First-principles data

Ru (space group P63/mmc), (0001) equi-biaxial tensile straining with free Poisson relaxation perpendicular to the plane by PBEsol => average in-plane true stress at 12% biaxial strain 38.3 GPa, average in-plane true stress at 13% biaxial strain 38.4 GPa, average in-plane true stress at 14% biaxial strain 38.3 GPa, average in-plane true stress at 15% biaxial strain 37.6 GPa, average in-plane true stress at 16% biaxial strain 35.9 GPa
TaN (space group P-6m2), isostructural with WC, stretched biaxially to equal strains in the (0001) plane, thickness free to change by r2SCAN (remark: past the first instability in r2SCAN) => average in-plane true stress at 16% biaxial strain 67.0 GPa, average in-plane true stress at 18% biaxial strain 68.7 GPa, average in-plane true stress at 20% biaxial strain 69.4 GPa, average in-plane true stress at 22% biaxial strain 69.5 GPa, average in-plane true stress at 24% biaxial strain 68.8 GPa, average in-plane true stress at 26% biaxial strain 67.7 GPa